amorphous SiO$_2$ with 4.1×10¹⁴ OH/cm², reaction OH* + pyrrole → NC4H4* + H2O, lateral cell area: 1.45 nm²
functional: HSE06-D3(BJ)//r2SCAN+rVV10
remark: r2SCAN+rVV10 missed its lab check on barriers; an approximate top, which may be no true saddle; one patch of a glass that a learned potential made; the slab has a lower form
ΔE‡ relative to the separated reactants: 0.82 eV

amorphous oxide of In and Zn in the atomic ratio 1:3, O atom (bonded to 1 In and 3 Zn; to 1 In and 4 Zn without the defect; 3.22 Å from the defect) at an O vacancy (charge 0; the missing O was bonded to 2 In and 2 Zn; nearest metals In at 1.4 Å, Zn at 2.1 Å, In at 2.7 Å, Zn at 3.2 Å and Zn at 3.3 Å)
functional: LAK on r2SCAN geometries
remark: such values missed their lab check; a learned potential made the glass; includes a lasting rearrangement of the glass
nuclear quadrupole coupling constant C_Q of ¹⁷O: -1.25 MHz

h-BN-like Al$_{0.75}$Sc$_{0.25}$N with 8.33% Ga substitution on the cation sublattice, layers constrained to be planar, Al$_{32}$Sc$_{12}$Ga$_4$N$_{48}$ SQS supercell, one configuration, coherent with wurtzite (0001) at -3% biaxial strain
functional: LDA
remark: not checked against measurements
a-axis lattice constant: 3.108 Å
unit-cell dimension along the c axis: 4.609 Å

baddeleyite-type hafnium dioxide, Li$_{\mathrm{i}}$–N$_{\mathrm{O}}$ center, ground-state structure at each charge state q
functional: DD-r2SCAN
remark: the pair may not be bound; not checked against measurements
charge-state transition level (3+/2+) referenced to the VBM: 1.90 eV
rate of change with pressure of E$_T$ − E$_V$ for the (+3/+2) level: 9 meV/GPa
pressure coefficient of the (+3/+2) transition level relative to the conduction band, as depth below the CBM: -1 meV/GPa

reaction TiBr4* + SiCl3* → TiBr3* + SiBrCl3* on Si-terminated C49-TiSi2(021) (axes a < c < b)
functional: r2SCAN+rVV10//rev-vdW-DF2
remark: this method puts whole depositions too far uphill; the surface itself rearranges
surface reaction energy ΔE, each adsorbate in its own cell: -0.31 eV

TiN (100), bare, reaction [C4H9S]* + Mo(PhEt)2 → [C4H9S]Mo(PhEt)* + PhEt (Mo(PhEt)2 = bis(ethylbenzene)molybdenum) at a full inhibitor layer of butanethiol (bound by BuSH → C4H9S* + ½ H2; 5.6 per nm²), less one molecule per cell,, lateral cell area: 1.78 nm²
functional: optB88-vdW//r2SCAN+rVV10
remark: not checked against measurements; a structure isn't fully relaxed; from a constrained structure, not a true saddle; the reference layer relaxed to a lower form
ΔE‡ relative to the separated reactants: 2.63 eV

reaction PbBr(g) → Pb(g) + Br(g)
functional: B2GP-PLYP-D3(BJ)//ωB97X-D3(BJ)
remark: not checked against measurements; an atom's spin-orbit lowering may be too small
D_0: 2.88 eV

gas-phase reaction TiBr4 + H2S → TiBr3(SH) + HBr
functional: CCSD(T)//PBE0-D3(BJ)
remark: not checked against measurements; the barrier from the reactants' complex may be much higher
apparent enthalpy barrier of the single step at 298 K, relative to infinitely separated reactants: 93.1 kJ mol⁻¹

wurtzite Al0.67Sc0.33N with La on 8.33% of the cation sites, (0001) film at +3% biaxial strain, one quasi-random Al28Sc16La4N48 cell, uniform polarization reversal through the layered hexagonal structure
functional: r2SCAN+rVV10
remark: not checked against measurements
switching barrier E$_b$: 148.2 meV per formula unit
reaction energy of polarization switching, E$_{final}$ − E$_{initial}$, without dopant rearrangement: 11.4 meV per formula unit
half the switched polarization along c: 84.8 μC/cm2

a-In–Ga–Zn–O with cation ratio In:Ga:Zn = 1:3:2, In atom (with a share of the trapped electrons; neighbours O at 2.10, 2.13, 2.21 and 2.39 Å; nearest metal In at 2.90 Å; 1.77 Å from the defect) at an O vacancy holding one H (charge -1; as H on metal; the missing O was bonded to 2 In and 1 Ga; nearest metals In at 1.4 Å, In at 1.8 Å, Ga at 2.3 Å, Zn at 3.4 Å and Zn at 3.4 Å)
functional: HSE06 on r2SCAN geometries
remark: such values missed their lab check, which had only other elements; a learned potential made the glass; metals trap two of the electrons, and in HSE06 such forms are almost never as stable as charge +1
C_Q(¹¹⁵In): -239 MHz
EFG asymmetry parameter η: 0.72

pristine Cu(111) compared to a-Ta$_2$O$_5$ with a surface OH density of 4.7 per nm², initial uptake of HfCl4 after the inhibitor pyridine (100 Pa; a full layer wherever it stays), precursor partial pressure 10 Pa
functional: transition-state theory on r2SCAN+rVV10 (no better than guessing on published processes)
remark: this method missed its lab check on sticking probabilities; first steps on ideal surfaces, not a film's selectivity; one patch of a glass that a learned potential made; the limits are for a further step that takes 1 s or no time; the slab has a lower form; this approach missed its lab check on selectivity; uptake on Cu(111) is rough; uptake on Ta2O5 may be too high
lower limit of the common logarithm of the Cu(111)-to-Ta$_2$O$_5$ uptake-rate ratio at 150 °C: -20.7
lower limit of the common logarithm of the Cu(111)-to-Ta$_2$O$_5$ uptake-rate ratio at 250 °C: -19.8
lower limit of the common logarithm of the Cu(111)-to-Ta$_2$O$_5$ uptake-rate ratio at 350 °C: -7.2
upper limit of the log10 uptake-rate ratio Cu(111)/Ta$_2$O$_5$ at 150 °C: -10.7
upper limit of the log10 uptake-rate ratio Cu(111)/Ta$_2$O$_5$ at 250 °C: -9.4
upper limit of the log10 uptake-rate ratio Cu(111)/Ta$_2$O$_5$ at 350 °C: 0.0

gaseous VO(OiPr)2, name: diisopropoxooxovanadium
functional: PBE0-D3(BJ)//ωB97X-D3(BJ)
remark: not checked against measurements
vertical ionization energy: 8.13 eV
adiabatic ionization energy: 7.80 eV
EA_v: 0.64 eV
AEA: 1.24 eV
vertical electron detachment energy of the anion: 1.78 eV

hydrogenated amorphous SiCN with 39 atomic percent hydrogen (simulated as Si$_{36}$N$_{22}$C$_{28}$H$_{54}$), one CO2 molecule, deepest energy well in a single cell, centered 2.84 Å from the closest atom of the undisturbed matrix, with a closest contact of 2.66 Å between O and H
functional: rev-vdW-DF2 on r2SCAN+rVV10 geometries
remark: not checked against measurements; the glass is a bond-switching model; for the intact gas, which may also react with the glass
dissolution energy (referenced to the free gas, negative if favorable): -0.41 eV

decomposition of surface-bound SiHF to surface-bound SiF and hydrogen adatom on Mo(321)
functional: r2SCAN+rVV10//rev-vdW-DF2
remark: not checked against measurements
surface reaction energy ΔE, each adsorbate in its own cell: -0.51 eV

the reaction cyclo[CCH2CH2CHCHCH2CH2CH]* → cyclo[CCH2CH2CHCHCHCH2CH]* + H* on Rh(211)
functional: rev-vdW-DF2
C-H separation at the saddle point for the dissociating bond: 1.46 Å
magnitude of the imaginary frequency at the transition state in the rigid-slab approximation: 792 cm-1
q$_{ads}$(TS), net Bader charge: -0.22 e
ΔE$_{ZPE}$‡ for the forward reaction: -0.13 eV

N/Ru(0001) with 7.9 N atoms nm⁻² adsorbed on the originally clean surface, reaction NH3(g) → N(surface) + 3/2 H2(g), lateral cell area of 0.76 nm²
functional: rev-vdW-DF2//r2SCAN+rVV10
remark: r2SCAN+rVV10 missed its lab check
mean reaction energy between zero coverage and this coverage: 0.16 eV

the reaction SiF* + H* → HF* + Si* on Si-terminated CoSi2(111)
functional: harmonic transition-state theory on rev-vdW-DF2
remark: this method missed its lab check on barriers
lg(k$_f$/s⁻¹) at 200 °C, site-normalised, unit coverages: -8.5
lg(k$_f$/s⁻¹) at 300 °C, site-normalised, unit coverages: -4.6
lg(k$_f$/s⁻¹) at 400 °C, site-normalised, unit coverages: -1.8
log10 of the site-normalized backward rate constant in s⁻¹ at unit coverages, 300 °C: 7.6

4H-carborundum, N$_{\mathrm{i}}$–N$_{\mathrm{i}}$ center, 4H polytype, charge -1, spin 1/2, about C1 symmetry, nucleus: Si with 4 C at 1.85 to 1.90 Å, 2.52 Å from the atom with the most spin
functional: PBEsol on HSE06 geometries
remark: this charge is never the stable one
spin density integrated over the atom's Voronoi cell: 0.056 electrons

bare Pt(111), ordered monolayer of the thiol C12H26S (R-SH → RS* + ½ H2, R = dodecyl), 5 molecules per nm², 1 per cell
functional: rev-vdW-DF2
remark: not checked against measurements
monolayer formation energy per molecule from the uncoated substrate and the vapor (negative values favorable): -2.34 eV
area-normalised energy of reaction between the uncoated substrate and the vapour (negative when exothermic): -11.7 eV/nm²
bare-substrate work function: 5.98 eV

non-crystalline Si$_3$N$_4$ functionalized with NH$_2$ at 4.3 groups/nm² and NH at 4.3 groups/nm², O atom (in CH3O3S; bonded to S; one of 2 alike) of reacted MeSO3H (split into CH3O3S (on Si) and H (on N)), adsorption density 0.86 nm⁻²
functional: r2SCAN+rVV10
remark: one small patch, and a learned potential made the glass; the surface is metastable, as it has a lower form; other products may be lower
bonded O–S distance: 1.43 Å
vertical offset Δz from the highest non-H atom of the pre-adsorption surface: 1.4 Å

InGaZnO$_4$ in a low-density amorphous state at 5.24 g/cm³, metal atom (of those within 4 Å) whose 1s level changes most at an O vacancy (charge +2)
functional: LAK on r2SCAN geometries
remark: such values missed their lab check; a learned potential made the glass; some sites include a lasting rearrangement of the glass
average magnitude of C_Q(⁷¹Ga) over 7 such Ga sites: 32.4 MHz
⁷¹Ga QCC magnitude (C_Q), min. of 7 sites where the metal is Ga: 6.6 MHz
⁷¹Ga nuclear quadrupole coupling constant C_Q (largest absolute value, 7 sites with Ga in that position): 61.9 MHz
1σ dispersion of the absolute quadrupole coupling constant C_Q of gallium-71 over 7 sites occupied by gallium: 21.3 MHz

wurtzite ZnO (P63mc), interstitial B
functional: HSE06
remark: this charge state isn't settled
nearest-neighbour B–O distance, charge state +3: 1.39 Å

L21 Ni$_2$ZrIn
functional: RPBE + Boltzmann transport with electron-phonon scattering
remark: the same calculation in r2SCAN missed its lab check
ρ$_{ph}$(295 K): 45.7 μΩ-cm
phonon-limited electron mean free path at 295 K, calculated as ρλ divided by the phonon-limited resistivity: 2.37 nm

the aqueous reaction H2O + Si(OH)3(CH2Cl) → CH3Cl + Si(OH)4, undissociated molecules at 1 mol/L in pure water, no explicit solvent
functional: DLPNO-CCSD(T)/CBS//B3LYP-D4 plus ωB97M-V/SMD solvation
remark: checked against only a few measurements
ΔG$_{rxn}$ at 25 °C: -112.6 kJ mol⁻¹

breaking of the silicon–oxygen bond of Si(OSiH$_3$)F$_2$-OSiH$_3$, a cluster mimicking SiO$_2$, by the F⁻ anion with the NH$_4$⁺ cation in water, explicit solvation by 3 extra waters, 1 molar etchant in preassociated form, associative channel
functional: B3LYP-D4/C-PCM
remark: this method missed its lab check
ΔG at 25 °C from the lower to the upper of the two points defining the ωB97M-V barrier: 50.6 kJ mol⁻¹

monolayer WS2 on a polar monolayer of CuInP2S6, 2×2 on 1×1 cells, the polar layer strained to fit, the polar layer's dipole towards WS2, which lies on its side with the Cu
functional: r2SCAN+rVV10
remark: not checked against measurements
E$_{VBM}$(WS$_2$) − E$_{VBM}$(polar layer): 0.291 eV
top of the WS$_2$ valence band referred to the vacuum level under the polar layer: -6.414 eV
conduction band edge difference (WS$_2$ minus polar layer): 0.530 eV
energy of the WS$_2$ conduction band bottom minus the vacuum energy under the polar layer: -4.478 eV

Ga–Y pair (neutral atoms, isolated), lowest-lying state found, measured from the free-atom dissociation limit
functional: scalar-relativistic Hartree-Fock
remark: not checked against measurements
two-body interaction energy at 1.3 Å separation: 44.28 eV
two-body interaction energy at 1.4 Å separation: 30.56 eV
two-body interaction energy at 1.5 Å separation: 21.36 eV
two-body interaction energy at 1.6 Å separation: 15.09 eV
two-body interaction energy at 1.8 Å separation: 7.496 eV
two-body interaction energy at 2 Å separation: 3.485 eV

the aqueous reaction Si(OH)(NH2)2(N(SiH3)2) + H3PO4 → Si(OH)(NH2)2(OP(O)(OH)2) + SiH3(NHSiH3), undissociated molecules at 1 mol/L in pure water, no explicit solvent
functional: PBE0-D3(BJ)/SMD//B3LYP-D4
remark: checked against only a few measurements
ΔG$_{rxn}$ at 25 °C: -64.5 kJ mol⁻¹

near-interface oxygen vacancy in a-Al$_2$O$_3$/a-InGa$_3$Zn$_2$O$_8$, layer: amorphous Al$_2$O$_3$, distance from interface 2: 1.9 Å, bonded atoms: 2 Al
functional: HISS
remark: one site in one model; not converged with the cell's size; a lower structure may be missing; the same calculation in HSE06 missed its lab check
U_eff = E(q+1) + E(q−1) − 2E(q) at q = +1: -1.51 eV

tetragonal P42/nmc HfO$_2$ with Er substituting 6.25% of the cation sites and charge-compensating vacancies on 1.56% of the O sites, in-plane lattice fixed to the polar phase's (111) plane at 0% biaxial strain, most stable orientation of this phase, one Hf$_{30}$Er$_2$O$_{63}$ special quasirandom structure
functional: r2SCAN+rVV10
remark: the tetragonal cell is distorted, and is tetragonal only on average
effective coordination number (ECN) of Er: 7.5
d$_{mean}$(Er), bond length: 2.304 Å
effective coordination number (ECN) of Hf: 6.7
d$_{mean}$(Hf), bond length: 2.136 Å
effective coordination number (ECN) of O: 3.4
d$_{mean}$(O), bond length: 2.145 Å

OH⁻ attack on the germanium model cluster Ge(GeH$_3$)(OH)$_2$-H in water with cleavage of the Ge–H bond, 3 extra explicit H2O, [etchant] = 1 M, associative alternative to the lowest pathway found
functional: r2SCAN-D4/SMD//B3LYP-D4
remark: this method missed its lab check; ωB97M-V's barriers for Ge and SiGe are far above those from measured etch rates
Gibbs free energy barrier at 25 °C (largest rise from the reactants or any preceding minimum): 85.3 kJ mol⁻¹

loss of one Cl atom from adsorbed AlHCl to the Al/Rh-terminated RhAl(110) surface, leaving AlH* and Cl*
functional: r2SCAN+rVV10//rev-vdW-DF2
remark: the same calculation in rev-vdW-DF2 missed its lab check; a bond is so stretched that an adsorbate may be little more than its pieces
activation energy from the adsorbed reactant: 0.94 eV